Calculated properties

DFT (PBEsol) run on Hg4SeTe3 (R-3m) finished: enthalpy of formation = -0.17 eV atom⁻¹